formula & space group & case & method & remark & result \\
\hline
In$_{2}$Cr$_{3}$O$_{8}$ (100) surface & #12 & top layer In, then 2 O & r2SCAN & - & sphere-integrated magnetisation of the outermost chromium atoms 2.11 μ_B \\
WMo$_{2}$Al (100) surface & #40 & top layer half a plane of Mo, then WMoAl & r2SCAN & - & change in distance of the outermost Mo atoms from the slab midplane on relaxation -0.15 Å \\
anatase titania & - & migration of the Zr$_{\mathrm{Ti}}$–V$_{\mathrm{Ti}}$ pair, net charge -4 & HSE06 & The r2SCAN search in 96 sites also met a path whose top is at only about 2.0 eV; In earlier runs, with structures that HSE06 relaxed itself, its barrier was 2.70 eV, so r2SCAN's may not suit this or the later methods; this method missed its lab check & E$_{mig}$ for diffusion in three dimensions 2.89 eV \\
K$_{4}$Na$_{2}$Si$_{6}$O$_{15}$ & #15 & F substituting for O, 8f site at (0.14, 0.11, 0.62), most favorable growth conditions for the defect & r2SCAN with HSE06 band edges & - & charge-state +1 formation energy (E$_{F}$ at the VB maximum) -3.34 eV; charge-state 0 formation energy (E$_{F}$ at the VB maximum) 1.97 eV; charge-state -1 formation energy (E$_{F}$ at the VB maximum) 6.64 eV \\
ScNiPtCu (111) surface & #47 & top layer ScNiPtCu, then ScNiPtCu & r2SCAN & - & specific surface energy 1.6 J m⁻² \\
Cu$_{5}$Sn$_{2}$Te$_{7}$ (112) surface & #5 & top layer Cu$_{5}$Sn, then Sn & r2SCAN+rVV10 & - & vacuum work function 4.5 eV \\
Ti3Fe2Ga3 & P-62m & (11-20) surface, ending in 2 Fe over Ti & r2SCAN & - & vacuum work function 4.1 eV \\
In$_{3}$AsSe$_{6}$ & #2 & In vacancy, Wyckoff position 2i (0.24, 0.68, 0.28) & HSE06 & - & (-1/-3) charge transition level above the VBM 1.18 eV; (-1/-3) charge transition level below the CBM 0.24 eV \\
chromium(III) bromide (10$\bar{1}$7) surface & #148 & top layer Br, then Br, Br, Cr, Br and Cr & r2SCAN+U+rVV10 & - & E − E$_{VBM}$ of occupied surface states 0.28 eV; lowest empty surface level below the bottom of the conduction band 0.37 eV; average surface stress (f$_{xx}$ + f$_{yy}$)/2 (positive in tension) 0.0 N/m \\
AgInTeS & #9 & Sm substituting for Ag, at the allowed chemical potentials that minimize its formation energy & r2SCAN+rVV10 with HSE06 band edges & further charges may be stable & defect formation energy at mid-gap 2.18 eV \\
In$_{2}$GeS$_{4}$ (100) surface & #12 & top layer half a plane of Ge, then S, from the bulk band edges & r2SCAN & - & IP 5.1 eV \\
low quartz (silicon dioxide) & - & P substituting for Si & HSE06 & - & total magnetic moment in charge state +1 0 μ_B; total magnetic moment in charge state -1 0 μ_B \\